Al₂Au₂SSe₃ in C2 was studied in SOGGA11 (remark: doubtful: it relaxed to a cell whose proportions differ from the given one's by over 8%; without LO-TO splitting), where its top zone-centre optical mode equals 379 cm⁻¹.
Within DFT-PBEsol, BaSrHf3Se8 in Cm (on the lattice of BaSrHf3S8) (remark: without LO-TO splitting) is found to have a top zone-centre optical mode of 242 cm⁻¹.
Al₅As₃GaSb₃ in P3m1 was studied in DFT-PBEsol (remark: without LO-TO splitting), where its top zone-centre optical mode equals 354 cm⁻¹.
Within DFT-HSE06, AsGa₃InPSb₂ in Pmm2 (uniaxially strained by -2% along [001]) (remark: without LO-TO splitting) is found to have a top zone-centre optical mode of 319 cm⁻¹.
As₂MgO₆ in C2/m was studied in DFT-r2SCAN (remark: without LO-TO splitting), where its top zone-centre optical mode equals 969 cm⁻¹.
Within DFT-PBEsol, Ga4In2PSb5 in P3m1 (+2.4% biaxial strain in the (11-20) plane, other dimensions held) (remark: without LO-TO splitting) is found to have a top zone-centre optical mode of 316 cm⁻¹.
HgMgS₃Zn in Cm was studied in DFT-PBEsol (remark: without LO-TO splitting), where its top zone-centre optical mode equals 350 cm⁻¹.
Within DFT-PBEsol, Pb₅Si₂Sn in Amm2 (remark: without LO-TO splitting) is found to have a top zone-centre optical mode of 283 cm⁻¹.